Task: estimate the r2SCAN on r2SCAN+rVV10 geometries result for a C atom (in a molecule with no bond to the surface; bonded to H, C and N; one of 2 alike) of intact adsorbed imidazole on amorphous SiO2 with 4.1 OH per nm² (coverage 0.69 per nm²) (remark: one small patch, and a learned potential made the glass; the surface is metastable, as it has a lower form).
Answer: net Bader charge of the carbon atom in the ground state 0.37 e, QTAIM charge of C in the presence of the core hole, including the hole's charge -0.79 e, Bader electrons gained by the adsorbate upon core-hole creation (overestimates the charge transfer) 0.08 and CLS_max − CLS_min for C 1s over like atoms (initial state) 0.29 eV